{"compound": "monoclinic Ta₂MoWCN", "space_group": "Pm, monoclinic", "system": "superlattice with 1/1 periodicity", "method": "PBEsol", "cell volume per atom [Å^3/atom]": 12.8}
{"compound": "tetragonal AgInTe₂", "space_group": "I4̄2d, tetragonal", "method": "PBE", "remark": "doubtful: the gap is so narrow that the bands may be crossed or inverted", "calculated band gap [eV]": 0.14, "experiment": "band gap = 0.96 eV (chalcopyrite)"}
{"compound": "LaYCF", "space_group": "P3m1", "system": "3 + 3 superlattice", "method": "PET-MAD-S 1.6 (machine-learned potential)", "formation energy from the elements [eV per atom]": -1.75}
{"compound": "Ru2Ni2GeSi3", "space_group": "Pm", "method": "MACE-MPA-0 (machine-learned potential)", "formation energy from the elements [eV per atom]": -0.49}